First-principles data

With r2SCAN, we obtain for HgEr (Pm-3m) a NN Er–Hg separation of 3.17 angstrom.

Calculations on Rb3CeAc2S6 (C2/m) with r2SCAN+rVV10 yield a NN Ce–S separation of 2.90 angstrom, a NN Ac–S separation of 3.00 angstrom and a NN Rb–S separation of 3.35 angstrom.

Calculations on Zr5Co2Ir (I4/mcm) with r2SCAN yield a shortest Co–Co bond length of 2.42 angstrom, a NN Zr–Co separation of 2.59 angstrom and a NN Zr–Ir separation of 2.83 angstrom.

Calculations on Zr2HfScP4 (P2/m) with r2SCAN yield a NN Hf–P separation of 2.62 angstrom, a NN Sc–P separation of 2.63 angstrom and a NN Zr–P separation of 2.65 angstrom.

Calculations on KNp(AsO4)2 (C2/m) with r2SCAN yield a NN As–O separation of 1.62 angstrom, a NN Np–O separation of 2.10 angstrom and a NN K–O separation of 2.81 angstrom.

Calculations on IrCo2Hf3 (P4/mmm) with r2SCAN yield a NN Hf–Co separation of 2.74 angstrom and a NN Hf–Ir separation of 2.81 angstrom.

With r2SCAN, we obtain for Ni15Fe4Hf (P4/mmm) a shortest Ni–Ni bond length of 2.47 angstrom, a NN Fe–Ni separation of 2.48 angstrom and a NN Hf–Ni separation of 2.52 angstrom.

Calculations on TiYP (Pnma) with r2SCAN yield a NN Ti–P separation of 2.62 angstrom and a NN Y–P separation of 2.89 angstrom.

Calculations on ZnPt3Ba3 (Cmcm) with r2SCAN yield a NN Pt–Zn separation of 2.64 angstrom, a shortest Pt–Pt bond length of 2.79 angstrom and a NN Ba–Pt separation of 3.10 angstrom.

Calculations on CrI2F2 (Cmmm) with r2SCAN+U+rVV10 yield a NN Cr–F separation of 1.96 angstrom and a NN Cr–I separation of 2.76 angstrom.

Calculations on Pt3NiCa2As4 (P-4m2) with r2SCAN yield a NN Pt–As separation of 2.45 angstrom, a NN Ni–As separation of 2.50 angstrom and a NN Ca–Ni separation of 3.26 angstrom.

Calculations on ZnTa4C2P (P-6m2) with r2SCAN yield a NN Ta–C separation of 2.16 angstrom, a NN Ta–P separation of 2.53 angstrom and a NN Ta–Zn separation of 2.83 angstrom.

With r2SCAN, we obtain for Na2PdCl6 (P21/c) a NN Pd–Cl separation of 2.33 angstrom and a NN Na–Cl separation of 2.82 angstrom.

Calculations on VIn3Tl3Br8 (R-3m) with r2SCAN+U+rVV10 yield a NN V–Br separation of 2.70 angstrom, a NN In–Br separation of 3.24 angstrom and a NN Tl–Br separation of 3.26 angstrom.

Calculations on Cs3NaPt2(CN)8·3H2O (C2/c) with r2SCAN+rVV10 yield a NN O–H separation of 0.97 angstrom, a NN C–N separation of 1.16 angstrom, a NN Pt–C separation of 1.97 angstrom, a NN Na–O separation of 2.32 angstrom, a NN Cs–O separation of 2.98 angstrom and a NN Cs–N separation of 3.13 angstrom.

With r2SCAN, we obtain for Al4Cu2Rh (Cmmm) a NN Cu–Al separation of 2.53 angstrom and a NN Rh–Al separation of 2.53 angstrom.

Calculations on CuNi2 (Immm) with r2SCAN yield a shortest Ni–Ni bond length of 2.46 angstrom and a NN Ni–Cu separation of 2.47 angstrom.

Calculations on Np2PaNa3Te6 (C2/m) with r2SCAN+rVV10 yield a NN Pa–Te separation of 3.13 angstrom, a NN Np–Te separation of 3.16 angstrom and a NN Na–Te separation of 3.20 angstrom.

Calculations on Sn2Au3Ag2 (P-1) with r2SCAN yield a shortest Au–Au bond length of 2.83 angstrom, a shortest Ag–Ag bond length of 2.85 angstrom and a NN Au–Sn separation of 2.85 angstrom.

Calculations on AgSr2 (C2/m) with r2SCAN yield a shortest Ag–Ag bond length of 2.91 angstrom and a NN Sr–Ag separation of 3.30 angstrom.

With r2SCAN, we obtain for Np2UNa3S6 (C2/m) a NN U–S separation of 2.81 angstrom, a NN Np–S separation of 2.83 angstrom and a NN Na–S separation of 2.94 angstrom.

Calculations on V3OF11 (P21) with r2SCAN+U+rVV10 yield a NN V–O separation of 1.61 angstrom and a NN V–F separation of 1.73 angstrom.

Calculations on BiBa2SbTe5 (Cmc21) with r2SCAN+rVV10 yield a NN Sb–Te separation of 2.89 angstrom, a NN Bi–Te separation of 3.06 angstrom and a NN Ba–Te separation of 3.42 angstrom.

Calculations on IrLa4TeS2 (P2/m) with r2SCAN+rVV10 yield a NN La–Ir separation of 2.87 angstrom, a NN La–S separation of 2.90 angstrom and a NN La–Te separation of 3.15 angstrom.